compound & symmetry & case & method & result \\
\hline
Mg4RhNi & I422, #97 & - & PET-OMat-S (machine-learned potential) & Hill-averaged shear modulus GH 28.43 GPa; aggregate Young's modulus Y (VRH) 73.79 GPa; C11 88.86 GPa; C12 60.85 GPa; C13 36.39 GPa; C33 102.7 GPa \\
Zn4SnGeO8 & C2/m & - & MACE-MPA-0 (machine-learned potential) & Hill-averaged shear modulus GH 48.15 GPa; aggregate Young's modulus Y (VRH) 130.0 GPa; maximum phonon frequency at Γ (simulation cell) 685.4 cm-1; mixing enthalpy with respect to Imma Zn2GeO4 and Imma Zn2SnO4 -0.658 meV atom⁻¹; Hill-averaged Poisson ratio 0.350; longitudinal sound velocity vl (polycrystalline) 5.921 km/s \\
ZnGa6SnN8 & P-42m, #111 & - & PET-OMat-S (machine-learned potential) & Hill-averaged shear modulus GH 93.76 GPa; aggregate Young's modulus Y (VRH) 233.8 GPa; C11 234.1 GPa; C12 116.7 GPa; C13 114.9 GPa; C33 224.9 GPa \\
VRuAs & F-43m, #216 & - & r2SCAN & Hill-averaged shear modulus GH 62.68 GPa; aggregate Young's modulus Y (VRH) 170.1 GPa; C11 264.9 GPa; C12 165.0 GPa; C44 72.93 GPa \\
LiTiRhSn & F-43m, #216 & - & LDA & Hill-averaged shear modulus GH 70.31 GPa; aggregate Young's modulus Y (VRH) 182.8 GPa; C11 211.7 GPa; C12 123.0 GPa; C44 95.79 GPa \\
K4BaSnSe2Te2 & Pm, #6 & - & PET-OMat-S+D3(BJ) (machine-learned potential) & Hill-averaged shear modulus GH 4.13 GPa; aggregate Young's modulus Y (VRH) 11.01 GPa; Hill-averaged Poisson ratio 0.333; longitudinal sound velocity vl (polycrystalline) 2.283 km/s; aggregate shear-wave velocity VS 1.141 km/s; Debye temperature (elastic) 108.6 K \\
Y2Zr2PbSb & Imma, #74 & - & PET-MAD-S 1.6 (machine-learned potential) & Hill-averaged shear modulus GH 35.19 GPa; aggregate Young's modulus Y (VRH) 89.42 GPa; maximum phonon frequency at Γ (simulation cell) 207.8 cm-1; mixing enthalpy with respect to P4/nmm YZrPb and P4/nmm YZrSb 8.887 meV atom⁻¹; Hill-averaged Poisson ratio 0.271; longitudinal sound velocity vl (polycrystalline) 3.932 km/s \\
NaLiNb2O4 & P-6m2, #187 & superlattice with a 2 + 2 repeat & PET-MAD-S 1.6 (machine-learned potential) & Hill-averaged shear modulus GH 93.58 GPa; aggregate Young's modulus Y (VRH) 228.3 GPa; Hill-averaged Poisson ratio 0.220; longitudinal sound velocity vl (polycrystalline) 6.781 km/s; aggregate shear-wave velocity VS 4.064 km/s; Debye temperature (elastic) 616.3 K \\
ZnIn2HfO6 & R3, #146 & - & MACE-MPA-0 (machine-learned potential) & Hill-averaged shear modulus GH 50.68 GPa; aggregate Young's modulus Y (VRH) 136.1 GPa; C11 247.3 GPa; C12 128.1 GPa; C13 91.72 GPa; C33 200.3 GPa \\
Cu3VS2Te2 & Cmm2, #35 & - & PET-OMat-S (machine-learned potential) & Hill-averaged shear modulus GH 22.44 GPa; aggregate Young's modulus Y (VRH) 56.41 GPa; Hill-averaged Poisson ratio 0.257; longitudinal sound velocity vl (polycrystalline) 3.659 km/s; aggregate shear-wave velocity VS 2.093 km/s; Debye temperature (elastic) 244.4 K \\
Sc3PtGa2Al3 & P-62m, #189 & - & PET-OMat-S (machine-learned potential) & Hill-averaged shear modulus GH 69.26 GPa; aggregate Young's modulus Y (VRH) 167.9 GPa; C11 175.9 GPa; C12 47.17 GPa; C13 65.40 GPa; C33 168.6 GPa \\
LiAg2BiCl6 & R3, #146 & - & PBEsol & Hill-averaged shear modulus GH 7.12 GPa; aggregate Young's modulus Y (VRH) 19.94 GPa; C11 45.83 GPa; C12 30.45 GPa; C13 27.43 GPa \\
Pt2Cu5Ag & I4/mmm, #139 & - & EAM (force field) & Hill-averaged shear modulus GH 40.91 GPa; aggregate Young's modulus Y (VRH) 111.6 GPa; maximum phonon frequency at Γ (simulation cell) 268.4 cm-1; Hill-averaged Poisson ratio 0.364; longitudinal sound velocity vl (polycrystalline) 3.798 km/s; aggregate shear-wave velocity VS 1.756 km/s \\
B3AlP3As & Pmm2, #25 & - & GFN1-xTB (tight binding) & Hill-averaged shear modulus GH 75.10 GPa; aggregate Young's modulus Y (VRH) 188.2 GPa; Hill-averaged Poisson ratio 0.253; Vickers hardness HV from an empirical formula 11.34 GPa; longitudinal sound velocity vl (polycrystalline) 8.295 km/s; aggregate shear-wave velocity VS 4.770 km/s \\
La4Au2O & I4/mmm, #139 & - & MACE-MPA-0 (machine-learned potential) & Hill-averaged shear modulus GH 24.19 GPa; aggregate Young's modulus Y (VRH) 65.12 GPa; C11 101.0 GPa; C12 52.19 GPa; C13 56.39 GPa; C33 103.8 GPa \\
Y3NbRu4 & P4/mmm, #123 & - & PBEsol & Hill-averaged shear modulus GH 62.41 GPa; aggregate Young's modulus Y (VRH) 164.4 GPa; C11 276.6 GPa; C12 90.98 GPa; C13 92.84 GPa; C33 243.1 GPa \\
PbSc2RuO6 & R3, #146 & - & MACE-MPA-0 (machine-learned potential) & Hill-averaged shear modulus GH 41.49 GPa; aggregate Young's modulus Y (VRH) 112.0 GPa; C11 192.9 GPa; C12 113.4 GPa; C13 92.64 GPa; C33 153.7 GPa \\
GaS & Pnnm, #58 & - & PET-OMAD-S (machine-learned potential) & Hill-averaged shear modulus GH 21.43 GPa; aggregate Young's modulus Y (VRH) 51.69 GPa; maximum phonon frequency at Γ (simulation cell) 385.7 cm-1; Hill-averaged Poisson ratio 0.206; longitudinal sound velocity vl (polycrystalline) 3.782 km/s; aggregate shear-wave velocity VS 2.300 km/s \\
In3GaSeS3 & Pm, #6 & - & PET-OMat-S (machine-learned potential) & Hill-averaged shear modulus GH 9.96 GPa; aggregate Young's modulus Y (VRH) 24.01 GPa; Hill-averaged Poisson ratio 0.205; longitudinal sound velocity vl (polycrystalline) 2.446 km/s; aggregate shear-wave velocity VS 1.490 km/s; Debye temperature (elastic) 162.8 K \\
Hf3SiO8 & P-43m, #215 & - & PBEsol & Hill-averaged shear modulus GH 100.3 GPa; aggregate Young's modulus Y (VRH) 265.9 GPa; C11 420.9 GPa; C12 170.9 GPa; C44 86.52 GPa \\
HgZnSeTe & Cc, #9 & - & PBEsol & Hill-averaged shear modulus GH 19.27 GPa; aggregate Young's modulus Y (VRH) 51.34 GPa; Hill-averaged Poisson ratio 0.332; longitudinal sound velocity vl (polycrystalline) 3.309 km/s; aggregate shear-wave velocity VS 1.659 km/s; Debye temperature (elastic) 182.4 K \\
In4AlAs2P3 & Imm2, #44 & - & PET-OMAD-S (machine-learned potential) & Hill-averaged shear modulus GH 30.05 GPa; aggregate Young's modulus Y (VRH) 77.69 GPa; Hill-averaged Poisson ratio 0.292; Vickers hardness HV from an empirical formula 4.538 GPa; longitudinal sound velocity vl (polycrystalline) 4.636 km/s; aggregate shear-wave velocity VS 2.510 km/s \\
LiCaBO3 & P-1 & - & MACE-MPA-0+D3(BJ) (machine-learned potential) & Hill-averaged shear modulus GH 32.08 GPa; aggregate Young's modulus Y (VRH) 85.24 GPa; Hill-averaged Poisson ratio 0.328; longitudinal sound velocity vl (polycrystalline) 6.925 km/s; aggregate shear-wave velocity VS 3.500 km/s; Debye temperature (elastic) 522.4 K \\
BaSe3 & Cmcm, #63 & - & PBEsol & Hill-averaged shear modulus GH 8.32 GPa; aggregate Young's modulus Y (VRH) 22.02 GPa; Hill-averaged Poisson ratio 0.324; longitudinal sound velocity vl (polycrystalline) 2.568 km/s; aggregate shear-wave velocity VS 1.311 km/s; Debye temperature (elastic) 137.6 K \\